KNa<sub>3</sub>Mg<sub>4</sub>H<sub>12</sub> [Im-3] / r²SCAN / ρ: 1.58 g cm⁻³ / cohesive energy E<sub>c</sub>: 2.26 eV/atom
LiAu<sub>3</sub> [Pm-3m] / r²SCAN / ρ: 15.23 g cm⁻³ / E<sub>compound</sub> − E<sub>competing</sub> phases: -25 meV per atom / cohesive energy E<sub>c</sub>: 3.33 eV/atom / D(E<sub>F</sub>): 0.29 per eV per atom
Ti3V8CrB4C8 [Amm2] / r²SCAN / ρ: 5.52 g cm⁻³ / cohesive energy E<sub>c</sub>: 6.55 eV/atom / D(E<sub>F</sub>): 0.475 per eV per atom
Ag<sub>2</sub>Nb<sub>3</sub>O<sub>7</sub>F<sub>3</sub> [P2<sub>1</sub>] / r²SCAN / ρ: 5.79 g cm⁻³ / cohesive energy E<sub>c</sub>: 5.64 eV/atom